First-principles data

crystal  symmetry  case  method  result
HfVSe3Te  P3m1  on the lattice of HfSnSe3Te  rVV10  mean NN distance 2.709 Å; ⟨d⟩ from the V site to its 6 NNs 2.634 Å
Sc3N2  P-3m1  +1.5% biaxial strain in the (0001) plane, other dimensions held  r2SCAN  mean NN distance 2.216 Å; d_min(Sc–first shell) 2.193 Å; longest Sc–neighbour distance in the first coordination sphere 2.311 Å